Computed values

crystal  space group  method  density [g/cm³]  energy above competing phases [meV/atom]  cohesive energy [eV/atom]  states at Fermi level [per eV per atom]
Zr5Rh3  P63/mcm  DFT (r2SCAN)  8.26  19  6.24  0.84